First-principles data

KLuGeS3 (space group No. 11)
functional: r2SCAN+rVV10
energy above the convex hull: 35 meV atom⁻¹
cohesive energy per atom: 4.65 eV/atom
density: 4.17 g/cm³

CmTiO3 (space group No. 62)
functional: r2SCAN+U
total magnetic moment: 6 μB per formula unit
volume magnetization μ_0M: 1.15 T

YZrPd4Al2 (space group No. 187)
functional: DFT (r2SCAN)
E_f: -0.90 eV/atom

BaMgAuGa2 (space group Imm2)
functional: DFT (r2SCAN)
average interband contribution to Im(ε) in the 800–2500 nm range: 27

NiH4I2O10·6H2O (space group No. 14)
functional: r2SCAN+rVV10
magnitude of the I quadrupole coupling constant: 181 MHz
highest nuclear quadrupole resonance frequency of iodine: 50.5 MHz

CsInMo2O8 (space group P-3m1)
functional: DFT (r2SCAN)
atomic volume: 20.2 Å^3/atom

La4Cu2Au5 (space group No. 10)
functional: DFT (r2SCAN)
Im ε_inter at ħω = 0.5 eV: 88
Im ε_inter at ħω = 0.75 eV: 50
Im ε_inter at ħω = 1 eV: 37
Im ε_inter at ħω = 1.25 eV: 27
Im ε_inter at ħω = 1.5 eV: 17
Im ε_inter at ħω = 2 eV: 11

C4H5AgN4O3 (space group P21)
functional: r2SCAN+rVV10
E_f: -0.15 eV/atom

YScIn2 (space group No. 123)
functional: DFT (r2SCAN)
largest sphere-integrated spin magnetisation: 0.44 μB

CaNiSn2 (space group No. 63)
functional: DFT (r2SCAN)
DOS(E_F) (with SOC): 0.33 per eV per atom

YMn2Si3 (space group No. 63)
functional: DFT (r2SCAN)
per-atom electron population of the occupied Y(4d) states: 2.2
Y 4d-band center vs. E_F (occupied states): -2.72 eV
per-atom electron population of the occupied Mn(3d) states: 6.1
Mn 3d-band center vs. E_F (occupied states): -2.18 eV
per-atom electron population of the occupied Si(3p) states: 2.9
Si 3p-band center vs. E_F (occupied states): -4.22 eV

strontium tantalum oxynitride (SrTaO2N) (space group No. 26)
functional: DFT (r2SCAN)
C44: 74.3 GPa
C55: 104 GPa
C66: 113 GPa

La3In2Ga (space group No. 164)
functional: DFT (r2SCAN)
Im ε_inter at ħω = 0.5 eV: 11
Im ε_inter at ħω = 0.75 eV: 33
Im ε_inter at ħω = 1 eV: 53
Im ε_inter at ħω = 1.25 eV: 46
Im ε_inter at ħω = 1.5 eV: 37
Im ε_inter at ħω = 2 eV: 24

Bi4SnS7 (space group No. 8)
functional: r2SCAN+rVV10
electric field gradient (EFG) V_zz at tin nuclei: -2.62 ×10²¹ V/m²
asymmetry parameter of the electric field gradient at Sn: 0.12

Ce2AuS4 (space group No. 12)
functional: hybrid DFT (HSE06)
calculated E_g^dir: 1.08 eV

PaTcPO (space group No. 129)
functional: DFT (r2SCAN)
real part of the dielectric function at 633 nm: -1.5
ε_2 at 633 nm: 18

Rb2KNpS4 (space group No. 10)
functional: r2SCAN+rVV10 shifted to the HSE06 gap
n_∞: 2.24
ε_∞: 5.00
RI at 589 nm: 3.49
birefringence in the long-wavelength limit: 0.320
589 nm birefringence: 2.615
absorption threshold for vertical transitions at α = 1 μm⁻¹: 2.03 eV

LaYO2Te (space group No. 107)
functional: DFT (r2SCAN)
density-of-states mass of conduction electrons: 7.1 mₑ
300 K effective density of conduction-band states N_C: 4.7e+20 cm^-3
energy separation between the two lowest conduction bands: 0.96 eV
valence-band hole effective mass: 0.55 mₑ
valence-band density-of-states effective mass: 3.1 mₑ
effective density of states for holes at room temperature: 1.4e+20 cm^-3

Ag3TeS3Cl (space group R3m)
functional: r2SCAN + spin-orbit coupling
r²SCAN bandgap including SOC: 1.49 eV

RaUAs2 (space group No. 166)
functional: r2SCAN+rVV10
net spin moment: 0.50 Bohr magnetons per atom

barium hexachloroplatinate(IV) (BaPtCl6) (space group No. 166)
functional: r2SCAN+rVV10
electric field gradient (EFG) V_zz at barium nuclei: -8.66 ×10²¹ V/m²
asymmetry parameter of the electric field gradient at Ba: 0.00
magnitude of the Ba quadrupole coupling constant: 49.4 MHz
highest nuclear quadrupole resonance frequency of barium: 24.7 MHz
electric field gradient (EFG) V_zz at chlorine nuclei: 27.3 ×10²¹ V/m²
asymmetry parameter of the electric field gradient at Cl: 0.30

Ba2ZnIn3Al4 (space group P-4m2)
functional: DFT (r2SCAN)
atomic volume: 25.6 Å^3/atom

Na2MgZr2Se6 (space group No. 12)
functional: r2SCAN+rVV10 shifted to the HSE06 gap
calculated absorption edge offset above E_g: 0.67 eV
absorption threshold for vertical transitions at α = 10 μm⁻¹: 2.51 eV
α_direct at λ = 589 nm: 0.00 per μm
ideal PCE at 0.5 μm absorber thickness (direct transitions only): 10.0 %

La3Cu3Ga (space group Cmcm)
functional: DFT (r2SCAN)
mean La Bader volume: 24.9 Å³
mean Cu Bader volume: 20.1 Å³
mean Ga Bader volume: 23.9 Å³

C16H24CoN6O12 (space group No. 2)
functional: r2SCAN+rVV10
electron effective mass at 7° from the a axis: 10 mₑ
m_e* (9° from c*): 50 mₑ

La5AlTe4 (space group I4/m)
functional: r2SCAN+rVV10
E_f: -1.55 eV/atom

sodalite-type Li4Be3(PO4)3Br
functional: hybrid DFT (HSE06)
calculated VBM–CBM gap: 7.51 eV

Li2SrSnS4 (space group No. 121)
functional: DFT (r2SCAN)
C11: 85.3 GPa
C12: 26.9 GPa
C13: 28.5 GPa
C33: 47.8 GPa
C44: 22.1 GPa
C66: 23.5 GPa

Mg30CoCrO32 (space group No. 123)
functional: hybrid DFT (HSE06)
calculated VBM–CBM gap: 1.80 eV

Ni4Rh3Zn (space group No. 139)
functional: DFT (r2SCAN)
net spin moment: 0.69 Bohr magnetons per atom

SmAu2Si2 (space group No. 139)
functional: DFT (r2SCAN)
mean net atomic charge of Sm from Bader analysis: 1.64 e
mean net atomic charge of Au from Bader analysis: -0.91 e
mean net atomic charge of Si from Bader analysis: 0.09 e

LaNiSi (space group No. 109)
functional: DFT (r2SCAN)
spectral width of the indefinite-permittivity range: 0.00 eV
average interband contribution to Im(ε) in the 800–2500 nm range: 39